Simulation summary

crystal & symmetry & functional & (∂Eg/∂T)_V at 300 K [meV/K] & fixed-lattice el-ph contribution to ΔEg(ZPR) [meV] & constant-volume vibrational band-gap renormalisation at 300 K [meV] \\
\hline
Mg3WN4 & Pmn21 & DFT-r2SCAN & -0.62 & -437 & -545 \\